Computed values

formula & symmetry & functional & result \\
\hline
tetragonal SiO2 (silica) & No. 141 & PBE & frequency of the lowest Γ-point optical mode (negative values denote imaginary frequencies) 333.7 cm⁻¹ \\
Sr2ZrTiO6 & Pmm2 & PBE & frequency of the lowest Γ-point optical mode (negative values denote imaginary frequencies) -164.7 cm⁻¹; mean clamped-ion dielectric constant 4.939; long-wavelength refractive index n∞ averaged over polarisation directions 2.222 \\